Computed values

According to HSE06, Pb substituting for Sc in Sc2C [P-3m1] (1 in 18) has a density of states within about 0.4 eV of the Fermi level of 0.511 states/eV per atom.
At the HSE06 level, indium replacing zinc (site 3 of 4) in Zn6SSe5 [#25] (1 out of 24) shows a substitution energy of 1.95 eV.
At the LAK level, Rh5AgSe8 [#216] (remark: doubtful: it includes the strain energy of another functional's geometry) shows an energy of formation of -0.42 eV per atom.
At the HISS level, a neutral oxygen vacancy (next to 1 Cd, 2 Mg and 3 Zn) in Zn2CdMgO4 [#10] (32 atoms per supercell) shows a calculated widest gap near the Fermi level of 2.555 eV and a calculated gap between filled and empty levels of 2.555 eV.
According to PBEsol, a neutral selenium antisite on the arsenic site (site 3 of 3) in Sc6As5Se [#12] (supercell size: 36 atoms, reference: pure elements) has a defect formation energy of -0.73 eV.
According to PBEsol+SOC, CdPd2Ce2 [#127] has a net moment of 0.21 μB per atom.
According to PET-OMat-S (machine-learned potential), Ca substituting for Ba (site 2 of 3) in Ba5Hf4S13 [I4/mmm] (1 in 10) has a substitution energy of 1.27 eV.
At the r²SCAN level, a neutral Hg-on-Te antisite (site 6 of 7) in Cd5Hg2Te7 [Cm] (42-atom cell) (remark: doubtful) shows a net spin moment of the cell of 0.222 μB and a largest spin moment on one atom of 0.032 μB.
According to HSE06, Au5Lu3 [#189] has a calculated band gap of 0.00 eV.
At the r²SCAN level, MgPd5Ga2 [Fmmm] shows a volume of 14.9 Å³ per atom.
According to MACE-MPA-0 (machine-learned potential), the (1 0 1) surface of V4SiSb2 [#140] (4.2 Å thin film) has a surface energy of 1.33 J/m².
According to PBEsol, a neutral O interstitial in NbFeB4 [P6/mmm] (24-atom cell) has a density of states within about 0.4 eV of the Fermi level of 0.353 states/eV per atom.